According to one-shot HSE06 on r2SCAN+rVV10 orbitals and geometries, an isolated slab with 8 metal-atom layers built from bulk ferroelectric Pca21 Hf0.5Zr0.5O2 in the (110) orientation (polar axis c, Hf and Zr in alternate planes, with 1 × (3 O replaced by 2 N) on each face per 37 Å² cell) (remark: not checked against measurements; the k-mesh can miss a band edge) has an electron affinity from the bulk band edge for the surface with the higher vacuum level of 0.94 eV and a χ (bulk CBM, lower-E_vac side) of 0.59 eV.
At the HSE06 on r2SCAN+rVV10 geometries level, an isolated slab with 4 metal-atom layers built from bulk ferroelectric Pca21 HfO2 in the (001) orientation (Ps along c, 1 × (F⁻ adsorbed on the + face, F replacing O on the − face) per cell of area 26 Å²) (remark: not checked against measurements; the k-mesh can miss a band edge) shows an electron affinity E_vac − EC (bulk EC, surface with positive bound polarization charge) of 1.49 eV and an electron affinity E_vac − EC (bulk EC, surface with negative bound polarization charge) of 2.58 eV.
At the one-shot HSE06 on r2SCAN+rVV10 orbitals and geometries level, a free-standing brookite TiO2(001) slab with 6 cation layers (indexed with a = 9.2 Å, b = 5.4 Å, c = 5.1 Å, coverage of 2 HCl per 50 Å² on each surface) (remark: not checked against measurements; sensitive to the arrangement of H; one-shot gaps come out too wide in this compound; the k-mesh can miss a band edge) shows an Eea relative to the bulk conduction-band edge (mean of both sides) of 4.62 eV.
According to r2SCAN+rVV10, a free-standing (010) film of 6 cation layers cut from polar orthorhombic (Pca21) ZrO2 (polar axis c, 2×1 cell, bare) (remark: not checked against measurements; the k-mesh can miss a band edge) has an Eea relative to the bulk conduction-band edge (mean of both sides) of 3.90 eV.